Simulation summary

formula, symmetry, case, method, remark, result
MoWNb(010), Fmm2, 11.3 Å slab, r2SCAN, -, average nearest-neighbor distance 2.721 Å; film thickness (nucleus to nucleus) 9.147 Å; shortest interatomic distance 2.681 Å
TiHfO4, Pc, "neutral Ti-on-Hf antisite defect, 24-atom simulation cell, with respect to the elemental phases", SevenNet-0 (machine-learned potential), doubtful: it relaxed to a cell whose proportions differ from the given one's by over 8%, defect formation enthalpy ΔHf 1.7 eV
CuPt-ordered AlInP2, R3m, "neutral P-on-In antisite defect, 28-atom simulation cell, with respect to the elemental phases", MACE-MPA-0 (machine-learned potential), -, defect formation enthalpy ΔHf 1.6 eV
zincblende SnC(110), -, "hydrogen-terminated film, 5.3 Å thick", PBEsol, -, slab thickness between the outermost non-H nuclei 3.542 Å; smallest separation between two non-hydrogen atoms 2.159 Å